First-principles data

formula; space group; case; theory; work function [eV]
Au6Ag2Zn3; C2/m; (100) surface, 4.6 Å film; r2SCAN; 4.68
trigonal C4MoNb2W; P3m1, No. 156; (11-20)-oriented surface, 7.4 Å film; r2SCAN+SOC; 4.02
tetragonal GeMn2SiY; I4mm, No. 107; (100)-oriented surface, 5.8 Å film; PBEsol; 4.16
trigonal Mo3Nb4Ru2; P-3m1, No. 164; (0001)-oriented surface, 8.2 Å film; r2SCAN; 3.98